{"formula": "Sc5Tl3", "sg": "P4/mmm", "xc": "MACE-MPA-0 (machine-learned potential)", "remark": "doubtful: it relaxed to a cell whose proportions differ from the given one's by over 8%", "cell volume per atom [Å³ per atom]": 24.2}